First-principles data

Formula, Case, Theory, Remark, Projectile depth at 1.2 fs [Å], Projectile depth at 7.1 fs [Å], Projectile depth at 13.1 fs [Å], Projectile depth at 19.1 fs [Å], Projectile depth at 25.9 fs [Å], Projectile depth at 27.2 fs [Å]
"Si(100)-(2×1), with one H on each dimer atom, after adding 5.1 HF per nm²", "one impact of a neutral 25 eV Ar atom, along the normal, aimed 0.1 Å from the highest Si atom, closest distance of the line 1.17 Å to H 1.0 Å above the top and 1.29 Å to H 0.5 Å above the top, with the slab at 0 K, depths taken from the host's highest atom, positive beneath, negative above", r2SCAN molecular dynamics, "one trajectory, not a mean", -3.77, -3.13, -2.48, -1.86, -1.30, -1.23